Calculated properties

The reaction O-SiMe3* + H2O2 → O-SiMe2(OMe)* + H2O (oxidant's insertion; following O-H* + SiMe3(NMe2) → O-SiMe3* + HNMe2; the grafted Si is bonded to one O of the surface) on α-cristobalite SiO₂(101) surface with a single-silanol density of 4.9 nm⁻² (cell cross-section 1.63 nm² parallel to the surface) was studied in transition-state theory on RPBE//r2SCAN+rVV10 (remark: not checked against measurements), where its log10 r (r in s⁻¹ per free site), from the gas phase at 1 Torr and 100 °C equals -16.3, its log10 r (r in s⁻¹ per free site), from the gas phase at 1 Torr and 200 °C equals -12.8, its log10 r (r in s⁻¹ per free site), from the gas phase at 1 Torr and 300 °C equals -10.5, its log10 r (r in s⁻¹ per free site), from the gas phase at 1 Torr and 400 °C equals -8.9, its log10 k_ads→TS (k in s⁻¹) at 100 °C equals -8.0 and its log10 k_ads→TS (k in s⁻¹) at 200 °C equals -3.9.
The reaction SiHCl3(g) → SiCl3* + H* (dissociative adsorption) at the two atoms of one dimer (bare Ge and bare Ge) on otherwise H-passivated Si(001)-2×1 surface (cell cross-section 2.36 nm² parallel to the surface) was studied in transition-state theory on rev-vdW-DF2//r2SCAN+rVV10 (remark: r2SCAN+rVV10 missed its lab check on barriers), where its log10 r (r in s⁻¹ per free site), from the gas phase at 1 Torr and 400 °C equals -1.0, its log10 r (r in s⁻¹ per free site), from the gas phase at 1 Torr and 600 °C equals -0.4, its log10 r (r in s⁻¹ per free site), from the gas phase at 1 Torr and 800 °C equals 0.0, its log10 r (r in s⁻¹ per free site), from the gas phase at 1 Torr and 1000 °C equals 0.3, its log10 k_ads→TS (k in s⁻¹) at 400 °C equals 7.7 and its log10 k_ads→TS (k in s⁻¹) at 600 °C equals 8.7.
Within transition-state theory on HSE06-D3(BJ)//r2SCAN+rVV10, the reaction In(CH3)3(g) + NH2* → NH(In(CH3)2)* + CH4(g) (exchange with a surface group; the two bonds swap partners) at a surface Ga atom on otherwise clean GaN(10-10) (a neighbouring N bears H, 1.32 nm² cell) (remark: not checked against measurements; a lower path may exist; other bonds change too) is found to have a log10 r (r in s⁻¹ per free site), from the gas phase at 1 Torr and 700 °C of -0.9, a log10 r (r in s⁻¹ per free site), from the gas phase at 1 Torr and 900 °C of -0.9 and a log10 r (r in s⁻¹ per free site), from the gas phase at 1 Torr and 1100 °C of -0.8.
Within transition-state theory on rev-vdW-DF2//r2SCAN+rVV10, the reaction SiCl2(g) + H* → SiHCl2* (insertion in a surface bond) at a surface Si atom on hydrogen-passivated silicon (110) surface (cell cross-section 1.25 nm² parallel to the surface) (remark: not checked against measurements) is found to have a log10 r (r in s⁻¹ per free site), from the gas phase at 1 Torr and 400 °C of -0.7, a log10 r (r in s⁻¹ per free site), from the gas phase at 1 Torr and 600 °C of -0.2, a log10 r (r in s⁻¹ per free site), from the gas phase at 1 Torr and 800 °C of 0.2, a log10 r (r in s⁻¹ per free site), from the gas phase at 1 Torr and 1000 °C of 0.5, a log10 k_ads→TS (k in s⁻¹) at 400 °C of 7.1 and a log10 k_ads→TS (k in s⁻¹) at 600 °C of 8.3.
Within transition-state theory on HSE06-D3(BJ)//r2SCAN+rVV10, the etch step (*N)2(*NH)Si(OH) + H2O(g) → (*N)(*NH)Si(OH)2 + *NH (H2O breaking the Si-N back bond (to *N)) on OH/NH-terminated β-Si₃N₄(0001) (6.0 OH/nm², 6.0 NH/nm²) (computational cell spanning 1.50 nm² in the surface plane) (remark: r2SCAN+rVV10 missed its lab check on barriers; the surface is metastable, as it has a lower form) is found to have a log₁₀ of the barrier-crossing rate (s⁻¹ per free site) from the gas phase at 25 °C and 1 Torr of -23.2, a log₁₀ of the barrier-crossing rate (s⁻¹ per free site) from the gas phase at 250 °C and 1 Torr of -12.6, a log₁₀ of the barrier-crossing rate (s⁻¹ per free site) from the gas phase at 600 °C and 1 Torr of -6.8, a log10 of the elementary-step rate constant in s⁻¹ from the adsorbed state at T = 25 °C of -21.2, a log10 of the elementary-step rate constant in s⁻¹ from the adsorbed state at T = 250 °C of -6.9 and a log10 of the elementary-step rate constant in s⁻¹ from the adsorbed state at T = 600 °C of 0.7.
Within transition-state theory on rev-vdW-DF2//r2SCAN+rVV10, the reaction O-H* + InCp → O-In* + CpH (first ligand exchange) on β-phase Ga₂O₃(010) surface after hydroxylation, with areal densities of 5.8 nm⁻² for terminal OH and 5.8 nm⁻² for bridging OH (cell cross-section 1.37 nm² parallel to the surface) (remark: r2SCAN+rVV10 missed its lab check on barriers) is found to have a log10 r (r in s⁻¹ per free site), from the gas phase at 1 Torr and 100 °C of 2.4, a log10 r (r in s⁻¹ per free site), from the gas phase at 1 Torr and 200 °C of 2.2, a log10 r (r in s⁻¹ per free site), from the gas phase at 1 Torr and 300 °C of 2.1, a log10 r (r in s⁻¹ per free site), from the gas phase at 1 Torr and 400 °C of 2.1, a log10 k_ads→TS (k in s⁻¹) at 100 °C of 6.3 and a log10 k_ads→TS (k in s⁻¹) at 200 °C of 7.7.
Within transition-state theory on r2SCAN+rVV10, the etch step CF4(g) → CF3 (on 1 Ir) + F (on 1 Ir) (CF4 breaking its C-F bond) on (111)-oriented iridium with a clean surface (simulation cell with a 1.02 nm² cross-section parallel to the surface) (remark: not checked against measurements) is found to have a log10 r (r in s⁻¹ per free site) from the gas phase at 1 Torr, 25 °C of -27.7, a log10 r (r in s⁻¹ per free site) from the gas phase at 1 Torr, 250 °C of -13.9, a log10 r (r in s⁻¹ per free site) from the gas phase at 1 Torr, 600 °C of -6.3, a log10 k_ads→TS (s⁻¹) at 25 °C, adsorbed state as reactant of -21.7, a log10 k_ads→TS (s⁻¹) at 250 °C, adsorbed state as reactant of -6.5 and a log10 k_ads→TS (s⁻¹) at 600 °C, adsorbed state as reactant of 1.7.
Within transition-state theory on rev-vdW-DF2//r2SCAN+rVV10, the etch step (*Ge)2(*GeH)GeF + HF(g) → (*Ge)(*GeH)GeF2 + *GeH (HF breaking the Ge-Ge back bond) on H/Ge(100)-(2×1) with H-Ge-Ge-H dimers (computational cell spanning 1.28 nm² in the surface plane) (remark: r2SCAN+rVV10 missed its lab check on barriers) is found to have a log₁₀ of the barrier-crossing rate (s⁻¹ per free site) from the gas phase at 25 °C and 1 Torr of -15.0, a log₁₀ of the barrier-crossing rate (s⁻¹ per free site) from the gas phase at 250 °C and 1 Torr of -7.4, a log₁₀ of the barrier-crossing rate (s⁻¹ per free site) from the gas phase at 600 °C and 1 Torr of -3.2, a log10 of the elementary-step rate constant in s⁻¹ from the adsorbed state at T = 25 °C of -13.1, a log10 of the elementary-step rate constant in s⁻¹ from the adsorbed state at T = 250 °C of -2.3 and a log10 of the elementary-step rate constant in s⁻¹ from the adsorbed state at T = 600 °C of 3.5.
Within transition-state theory on RPBE//r2SCAN+rVV10, the etch step CH3F(g) → CH3 (on 1 O) + F (on 1 W) (CH3F breaking its C-F bond) on adsorbate-free m-WO₃(001) (simulation cell with a 1.08 nm² cross-section parallel to the surface) (remark: not checked against measurements) is found to have a log10 r (r in s⁻¹ per free site) from the gas phase at 1 Torr, 25 °C of -33.1, a log10 r (r in s⁻¹ per free site) from the gas phase at 1 Torr, 250 °C of -18.5 and a log10 r (r in s⁻¹ per free site) from the gas phase at 1 Torr, 600 °C of -10.5.
The etch step (*C)3SiF + H(g) → (*C)2SiHF + *C• (H• breaking the Si-C back bond, from the Si side) on 4H-SiC(0001) slab whose top-layer Si atoms are each capped with a single F (computational cell spanning 0.98 nm² in the surface plane) was studied in transition-state theory on HSE06-D3(BJ)//r2SCAN+rVV10 (remark: this method missed its lab check on barriers; a higher saddle may lie on the way; a lower path may exist; on the hexagonally stacked one of this polytype's two terraces; semilocal DFT tends to lower or remove radicals' barriers), where its log₁₀ of the barrier-crossing rate (s⁻¹ per free site) from the gas phase at 25 °C and 1 Torr equals -15.4, its log₁₀ of the barrier-crossing rate (s⁻¹ per free site) from the gas phase at 250 °C and 1 Torr equals -6.7 and its log₁₀ of the barrier-crossing rate (s⁻¹ per free site) from the gas phase at 600 °C and 1 Torr equals -2.1.
The etch step HBr(g) → Br (on 1 Al) + H (on 1 O) (HBr splitting its H-Br bond, starting over Al and O) on amorphous Al₂O₃ surface with 7.2 fluorine atoms per square nanometer (computational cell spanning 1.11 nm² in the surface plane) was studied in transition-state theory on r2SCAN+rVV10 (remark: not checked against measurements; a lower path may exist; a surface atom is also pulled from its site; one patch of a glass that a learned potential made; the surface is metastable, as it has a lower form), where its log₁₀ of the barrier-crossing rate (s⁻¹ per free site) from the gas phase at 600 °C and 1 Torr equals 4.3, its log10 of the elementary-step rate constant in s⁻¹ from the adsorbed state at T = 25 °C equals 7.1, its log10 of the elementary-step rate constant in s⁻¹ from the adsorbed state at T = 250 °C equals 9.6 and its log10 of the elementary-step rate constant in s⁻¹ from the adsorbed state at T = 600 °C equals 11.0.